Simulation summary

We ran r2SCAN meta-GGA on Zr4IrZn [I422, No. 97] (remark: metallic, and in good metals electrons carry most of the heat) and found that its bulk over shear modulus is 3.93, its longitudinal sound speed is 4.45 km/s, its transverse sound speed is 1.94 km/s, its mean sound speed is 2.19 km/s, its Debye temperature is 241 K and its minimum lattice thermal conductivity is 0.63 W/(m K).
We ran r2SCAN meta-GGA on Sr3Ni4P4 [Immm, No. 71] (remark: metallic, and in good metals electrons carry most of the heat) and found that its bulk over shear modulus is 1.79, its longitudinal sound speed is 5.56 km/s, its transverse sound speed is 3.15 km/s, its mean sound speed is 3.50 km/s, its Debye temperature is 401 K and its minimum lattice thermal conductivity is 0.98 W/(m K).